DFT results

barium zirconium oxide BaZrO₃ (R3̄c) / GGA-PBEsol / frequency of the highest optical mode at Γ in the computed cell: 789.3 cm-1
sodium lithium oxide Na₇LiO₄ (Imm2) / HISS / frequency of the highest optical mode at Γ in the computed cell: 448.4 cm-1 / ΔE_mix vs. P42/mnm Li₂O and P42/mnm Na₂O: 26.33 meV/atom
SrPbBr4 (P2/m) / DFT-LDA / frequency of the highest optical mode at Γ in the computed cell: 172.8 cm-1
strontium palladium germanide SrPdGe₃ (Fmm2) / SevenNet-l3i5 (machine-learned potential) / frequency of the highest optical mode at Γ in the computed cell: 191.9 cm-1
intermetallic CoNiCu₄ (P2/m) / PET-OMat-S (machine-learned potential) / frequency of the highest optical mode at Γ in the computed cell: 268.9 cm-1 / ΔE_mix vs. P3̄m1 NiCu₂ and P3̄m1 CoCu₂: 11.89 meV/atom
Pb₄MgTeS₃Se (Cm) / HSE / frequency of the highest optical mode at Γ in the computed cell: 232.7 cm-1 / ΔE_mix vs. C2/m MgPb₄S₄Se and C2/m MgPb₄Te₄Se: 24.69 meV/atom
intermetallic ZnPdCu₂ (P4/mmm) / PET-OMat-S (machine-learned potential) / frequency of the highest optical mode at Γ in the computed cell: 238.0 cm-1
potassium scandium telluride KScTe₂ (R3̄m) / GGA-PBEsol / frequency of the highest optical mode at Γ in the computed cell: 237.8 cm-1
GaAl3P3As (Pm) / PET-OMAD-S (machine-learned potential) / frequency of the highest optical mode at Γ in the computed cell: 424.1 cm-1
intermetallic La₂Sc₄In₃Ga₃ (I4/mmm) / PET-OMat-S (machine-learned potential) / frequency of the highest optical mode at Γ in the computed cell: 218.3 cm-1 / ΔE_mix vs. P4/mmm LaSc₂In₃ and P4/mmm LaSc₂Ga₃: 27.54 meV/atom
potassium bismuth fluoride K₂BiF₆ (P3̄m1) / AM05 / frequency of the highest optical mode at Γ in the computed cell: 460.8 cm-1
aluminum oxide Al₂O₃ (Pbcn) / r²SCAN / frequency of the highest optical mode at Γ in the computed cell: 814.2 cm-1
BaSrCa2O8 (C2/m) / r²SCAN / frequency of the highest optical mode at Γ in the computed cell: 948.5 cm-1
potassium chromium hydride K₂CrH₅ (P4/mmm) / HSE (remark: not the ground state) / frequency of the highest optical mode at Γ in the computed cell: 1551 cm-1 / largest on-site spin moment: 2.387 μ_B
cadmium mercury selenide CdHg₃Se₄ (P4̄3m) / r²SCAN / frequency of the highest optical mode at Γ in the computed cell: 174.5 cm-1 / ΔE_mix vs. F4̄3m CdSe and F4̄3m HgSe: 4.068 meV/atom
Mg4Te3Se (Pm-3m) / r²SCAN / frequency of the highest optical mode at Γ in the computed cell: 201.4 cm-1 / ΔE_mix vs. Fm3̄m MgSe and Fm3̄m MgTe: 39.98 meV/atom
zinc cadmium arsenide ZnCdAs₄ (P2/m) / MACE-MPA-0 (machine-learned potential) / frequency of the highest optical mode at Γ in the computed cell: 174.4 cm-1 / ΔE_mix vs. P3̄m1 CdAs₂ and P3̄m1 ZnAs₂: 11.85 meV/atom
Gd3PdRh5In3 (Imm2) / PET-OMat-S (machine-learned potential) / frequency of the highest optical mode at Γ in the computed cell: 158.7 cm-1
manganese zinc oxide MnZn₃O₄ (P4̄3m) / HISS / frequency of the highest optical mode at Γ in the computed cell: 565.3 cm-1 / largest on-site spin moment: 4.276 μ_B / ΔE_mix vs. F4̄3m ZnO and F4̄3m MnO: -6.013 meV/atom
magnesium telluride MgTe (Fm3̄m) / r²SCAN / frequency of the highest optical mode at Γ in the computed cell: 170.5 cm-1
beryllium zinc selenide BeZn₃Se₄ (P4̄3m) / GGA-PBEsol / frequency of the highest optical mode at Γ in the computed cell: 463.9 cm-1 / ΔE_mix vs. F4̄3m ZnSe and F4̄3m BeSe: 14.82 meV/atom
Ba2Mg2TeSe3 (Pm) / r²SCAN / frequency of the highest optical mode at Γ in the computed cell: 250.6 cm-1 / ΔE_mix vs. R3m BaMgTe₂ and R3m BaMgSe₂: 9.704 meV/atom
Cu4SeO (P-43m) / r²SCAN / frequency of the highest optical mode at Γ in the computed cell: 598.9 cm-1
beryllium fluoride BeF₂ (I4̄2d) / HSE / frequency of the highest optical mode at Γ in the computed cell: 811.0 cm-1